DFT results

Crystal  System  Theory  Remark  Shift of the transition-state energy by the inhibitor, inhibited less uninhibited surface, each at its best site [eV]
amorphous Al2O3 film surface with an areal OH density of 7.2/nm²  reaction MoF6 → MoF5* + F* at a full inhibitor layer of bis(dimethylamino)dimethylsilane (bound by SiMe2(NMe2)2 + H* → SiC4H12N* + C2H7N; 1.8 per nm²), 1.11 nm² surface unit cell  HSE06-D3(BJ)//r2SCAN+rVV10  not checked against measurements; from a constrained structure, not a true saddle; its electronic state is in doubt; one patch of a glass that a learned potential made; other bonds change too; the slab has a lower form; the top may be a constrained point on the way into the layer  0.72
amorphous MoO3 with 4.1 OH/nm² (model of the native oxide on Mo)  reaction Hf(NMe2)4 → Hf(NMe2)3* + NMe2* (Hf(NMe2)4 = tetrakis(dimethylamido)hafnium) at a full inhibitor layer of acetic acid (bound by AcOH + OH* → C2H3O2* + H2O; 4.1 per nm²), less one molecule per cell,, 1.46 nm² surface unit cell  optB88-vdW//r2SCAN+rVV10  not checked against measurements; a structure isn't fully relaxed; from a constrained structure, not a true saddle; one patch of a glass that a learned potential made; the reference layer relaxed to a lower form  -0.12
clean Cu(111)  reaction Ru(tmm)(CO)3 → Ru(tmm)(CO)2* + CO* (Ru(tmm)(CO)3 = tricarbonyl(trimethylenemethane)ruthenium) at a full inhibitor layer of 2,2,6,6-tetramethyl-3,5-heptanedione (enol) (bound by Hthd → C11H19O2* + ½ H2; 1.3 per nm²), less one molecule per cell,, 1.48 nm² surface unit cell  rev-vdW-DF2//r2SCAN+rVV10  not checked against measurements; an unconfirmed saddle; the inhibitors move aside, over an unknown barrier  -0.16